Calculated properties

formula  system  method  remark  result
bare β-Ga2O3(010)  ligand transfer O* + TiF4 → O-TiF3* + F*, which hands F to a top Ga atom (originally bonded to 3 O), 1.37 nm² cell  RPBE//r2SCAN+rVV10  not checked against measurements; includes a rearrangement of the surface; other bonds change too; the surface is metastable, as it has a lower form  ΔE_rxn (separated reactants → product, most favourable site found) -2.25 eV
low-k organosilicate glass (SiCOH) with a 1:1 CH3:Si ratio (Si₂₂C₂₂O₃₃H₆₆ supercell)  reaction Si-O + CH3OH → Si-OCH3 + H-O of one molecule with one Si-O bond, attack at the Si of one SiO3C1 unit, 1.63 Å bond picked for low saddle-point energy, leaving O shared by 2 Si with a bridging angle of 132°  rev-vdW-DF2 on r2SCAN+rVV10 geometries  the same calculation in r2SCAN+rVV10 missed its lab check on reaction energies; the glass is a bond-switching model  Δ_rE relative to the infinitely separated molecule and glass, negative if exoergic 0.12 eV
clean (10-10)-oriented slab of wurtzite ZnO  etch step (*Br)2(*O)2(*OH)Zn → the surface without it + ZnBr2(g) (ZnBr2 leaving; once the site has reacted with 2 HBr), periodic surface cell, 1.34 nm² in area  ωB97M-V//r2SCAN+rVV10  not checked against measurements  reaction energy with the separated products as the final state 3.13 eV; desorption energy of the product molecule 2.97 eV
hydrogen loss from adsorbed PH₃ (PH₃* → PH₂* + H*) on the Mo/Si-terminated (110) slab of tetragonal MoSi₂  -  RPBE//rev-vdW-DF2  not checked against measurements  reaction energy E_rxn, non-interacting separate adsorbates 0.24 eV
the reaction SiH3Cl* → SiH2Cl* + H* on Ni/Si-terminated NiSi(111) precovered with 1.9 (EtCp) per nm²  1.54 nm² cell  RPBE//rev-vdW-DF2  not checked against measurements; an adsorbed state may be short-lived  reaction energy E_rxn, non-interacting separate adsorbates -1.38 eV
CH₃OH(ads) → CH₃(ads) + OH(ads) on Cl-covered Rh(211), initial Cl coverage 5.6 atoms nm⁻²  slab area 1.07 × 10⁻¹⁴ cm² per cell  r2SCAN+rVV10//rev-vdW-DF2  not checked against measurements; the slab's lower magnetic state isn't used  reaction energy E_rxn, non-interacting separate adsorbates 0.17 eV
CH₃CH₂OH* → CH₂CH₂OH* + H* on Ru(0001) precovered with 5.9 CH₃/nm²  slab area 1.02 × 10⁻¹⁴ cm² per cell  optB88-vdW//rev-vdW-DF2  not checked against measurements  reaction energy E_rxn, non-interacting separate adsorbates -0.15 eV
elementary step Ti(CH₂)(CH₃)* → Ti(CH₃)* + CH₂* over Si/Ti-terminated C54-TiSi₂(131) with lattice axes ordered a < b < c  -  rev-vdW-DF2  this method puts whole depositions too far uphill  reaction energy E_rxn, non-interacting separate adsorbates 0.36 eV
reaction Hf(N(CH3)2)3(NH2)(Cp)* → Hf(N(CH3)2)2(NH2)(Cp)* + N(CH3)2* on Hf/N-terminated HfN(100)  -  optB88-vdW//rev-vdW-DF2  this method puts whole depositions too far uphill  reaction energy E_rxn, non-interacting separate adsorbates -0.57 eV
amorphous SiOCN with 11% H (modelled as Si40O40N18C10H14)  reaction Si-C + HCl → Si-Cl + H-C of one molecule with one Si-C bond, at one 2.02 Å bond picked as typical, with the attacked Si bonded to 2 O and 2 C, and the leaving C to 4 Si at angles of 100°, 110° and 122° to the bond  r2SCAN on r2SCAN+rVV10 geometries  the same calculation in r2SCAN+rVV10 missed its lab check on reaction energies; the glass is a bond-switching model; other bonds change too  Δ_rE relative to the infinitely separated molecule and glass, negative if exoergic -0.68 eV
fluorinated bixbyite In2O3(111), with 10.1 F per nm²  etch step *InF3 + HF(g) → *InF3-F + H (on 1 O) (HF splitting its H-F bond), at a site with one In that starts bonded to O at 2.09, O at 2.17, O at 2.29, F at 2.11, F at 2.16 and F at 2.24 Å, 1.78 nm² cell  r2SCAN+rVV10  not checked against measurements; a surface atom is also pulled from its site; the surface has many forms, and lower ones may exist  reaction energy ΔE_r (product relative to isolated reactants) -0.32 eV
reaction IrCl* → Ir* + Cl* on Al/Ir-terminated IrAl(110) precovered with 6.8 Al(CH3) per nm²  slab area 1.02 × 10⁻¹⁴ cm² per cell  rev-vdW-DF2  this method puts whole depositions too far uphill; the layer rearranges into a higher form than its reference, and a lower one may exist; an adsorbed state may be short-lived  reaction energy E_rxn, non-interacting separate adsorbates 1.80 eV